Simulation summary

ordered Ta0.5Nb1.5Ni in Fmm2, at the lattice parameters of TaW3Ni2
functional: PBEsol+DMFT
largest paramagnetic-state d-shell local moment at long times: 0.126 μ_B
maximum equal-time d-shell moment: 1.739 μ_B
m*/m_band: 1.118

MnAl in Pm-3m
functional: PBEsol+DMFT
largest paramagnetic-state d-shell local moment at long times: 2.516 μ_B
maximum equal-time d-shell moment: 2.933 μ_B

RhCuAg4 in Pmmm
functional: PBEsol+DMFT
largest paramagnetic-state d-shell local moment at long times: 0.267 μ_B
maximum equal-time d-shell moment: 1.177 μ_B
m*/m_band: 1.301

PtPdSn4 in P4/mmm
functional: PBEsol+DMFT
largest paramagnetic-state d-shell local moment at long times: 0.013 μ_B
maximum equal-time d-shell moment: 0.712 μ_B
m*/m_band: 1.004

ZrFe2Ga in Fm-3m, at the lattice parameters of TiFe2Ga
functional: PBEsol+DMFT
remark: doubtful: a control may not isolate what it is meant to, or may not be quite as described
largest paramagnetic-state d-shell local moment at long times: 0.391 μ_B
maximum equal-time d-shell moment: 1.704 μ_B
m*/m_band: 1.491

Zr3PdZn2 in P4/mmm
functional: PBEsol+DMFT
largest paramagnetic-state d-shell local moment at long times: 0.033 μ_B
maximum equal-time d-shell moment: 0.800 μ_B
m*/m_band: 1.007

In2CuO4 in P4/ncc
functional: PBEsol+DMFT
remark: not the ground state
largest paramagnetic-state d-shell local moment at long times: 0.800 μ_B
maximum equal-time d-shell moment: 0.924 μ_B

YCo4Ga in F-43m, uniaxially strained by -3% along [001]
functional: PBEsol+DMFT
largest paramagnetic-state d-shell local moment at long times: 0.657 μ_B
maximum equal-time d-shell moment: 1.555 μ_B
m*/m_band: 2.135

VCl3 in R-3c
functional: PBEsol+DMFT
largest paramagnetic-state d-shell local moment at long times: 2.017 μ_B
maximum equal-time d-shell moment: 2.247 μ_B

ordered CoAlSi0.5Ge0.5 in Imma
functional: PBEsol+DMFT
largest paramagnetic-state d-shell local moment at long times: 0.246 μ_B
maximum equal-time d-shell moment: 1.339 μ_B
m*/m_band: 1.406

Ta2Nb in I4/mmm
functional: PBEsol+DMFT
largest paramagnetic-state d-shell local moment at long times: 0.126 μ_B
maximum equal-time d-shell moment: 1.728 μ_B
m*/m_band: 1.037

Y2Rh3Zn in R-3m
functional: PBEsol+DMFT
largest paramagnetic-state d-shell local moment at long times: 0.045 μ_B
maximum equal-time d-shell moment: 1.174 μ_B
m*/m_band: 1.089

ordered Hf0.75Ti0.25NBr in Pm
functional: PBEsol+DMFT
largest paramagnetic-state d-shell local moment at long times: 0.023 μ_B
maximum equal-time d-shell moment: 1.301 μ_B

CrAu4 in C2/m, biaxial ε∥ = +1.5%, (001) plane
functional: PBEsol+DMFT
largest paramagnetic-state d-shell local moment at long times: 4.356 μ_B
maximum equal-time d-shell moment: 4.437 μ_B

Nb2CdCl6 in C2/m
functional: PBEsol+DMFT
largest paramagnetic-state d-shell local moment at long times: 0.094 μ_B
maximum equal-time d-shell moment: 1.614 μ_B
m*/m_band: 1.099

Ta2MnVPt4 in Cmmm
functional: PBEsol+DMFT
largest paramagnetic-state d-shell local moment at long times: 2.982 μ_B
maximum equal-time d-shell moment: 3.278 μ_B

fluorite-type CoSi2 in Fm-3m
functional: PBEsol+DMFT
largest paramagnetic-state d-shell local moment at long times: 0.038 μ_B
maximum equal-time d-shell moment: 1.274 μ_B
m*/m_band: 1.107

Cu3Au-type NbIr3
functional: PBEsol+DMFT
largest paramagnetic-state d-shell local moment at long times: 0.001 μ_B
maximum equal-time d-shell moment: 1.690 μ_B
m*/m_band: 1.011

ordered MgMnSn0.25Si0.5Ge0.25 in I4mm
functional: PBEsol+DMFT
largest paramagnetic-state d-shell local moment at long times: 2.920 μ_B
maximum equal-time d-shell moment: 3.222 μ_B

VRhGe in F-43m
functional: PBEsol+DMFT
largest paramagnetic-state d-shell local moment at long times: 0.089 μ_B
maximum equal-time d-shell moment: 1.875 μ_B

CaFe2Si2 in I4/mmm, uniaxially strained by +2% along [100], zero transverse strain
functional: PBEsol+DMFT
largest paramagnetic-state d-shell local moment at long times: 1.200 μ_B
maximum equal-time d-shell moment: 2.039 μ_B
m*/m_band: 2.628

hexagonal Mn3Ge in P63/mmc, uniaxially strained by -2.25% along [0001]
functional: PBEsol+DMFT
largest paramagnetic-state d-shell local moment at long times: 3.008 μ_B
maximum equal-time d-shell moment: 3.316 μ_B

ordered ScNbSn0.75Ge0.25 in I4mm
functional: PBEsol+DMFT
largest paramagnetic-state d-shell local moment at long times: 0.080 μ_B
maximum equal-time d-shell moment: 1.737 μ_B
m*/m_band: 1.040

Ta4WTi in P4/mmm
functional: PBEsol+DMFT
largest paramagnetic-state d-shell local moment at long times: 0.321 μ_B
maximum equal-time d-shell moment: 1.640 μ_B
m*/m_band: 1.075

1T-VSe2 in P-3m1
functional: PBEsol+DMFT
largest paramagnetic-state d-shell local moment at long times: 0.622 μ_B
maximum equal-time d-shell moment: 1.928 μ_B
m*/m_band: 1.607

Co6ZnGaPb4 in P6/mmm
functional: PBEsol+DMFT
largest paramagnetic-state d-shell local moment at long times: 0.580 μ_B
maximum equal-time d-shell moment: 1.463 μ_B
m*/m_band: 1.973

Au4Ni3 in I4/mmm
functional: PBEsol+DMFT
largest paramagnetic-state d-shell local moment at long times: 0.383 μ_B
maximum equal-time d-shell moment: 1.022 μ_B
m*/m_band: 2.445

ordered TaTiGe0.5Si0.5 in P4mm
functional: PBEsol+DMFT
largest paramagnetic-state d-shell local moment at long times: 0.206 μ_B
maximum equal-time d-shell moment: 1.650 μ_B
m*/m_band: 1.186

Ti2GaGe3 in Amm2
functional: PBEsol+DMFT
largest paramagnetic-state d-shell local moment at long times: 0.082 μ_B
maximum equal-time d-shell moment: 1.639 μ_B
m*/m_band: 1.127

NiAs-type TiS, +4.5% shear deformation between [11-20] and [1-100]
functional: PBEsol+DMFT
largest paramagnetic-state d-shell local moment at long times: 0.195 μ_B
maximum equal-time d-shell moment: 1.621 μ_B
m*/m_band: 1.279

Heusler Co2FeSi
functional: PBEsol+DMFT
largest paramagnetic-state d-shell local moment at long times: 2.519 μ_B
maximum equal-time d-shell moment: 2.724 μ_B

ZrV2N3 in R32
functional: PBEsol+DMFT
largest paramagnetic-state d-shell local moment at long times: 0.746 μ_B
maximum equal-time d-shell moment: 1.806 μ_B
m*/m_band: 1.538